interstitial C at the (103)[010] symmetric tilt grain boundary in C11b WSi₂, Γ = 1/1.00 atoms/nm² / r2SCAN (remark: not checked against measurements) / segregation energy from an interstitial site in bulk WSi2 (negative if bound) (most stable site): -2.84 eV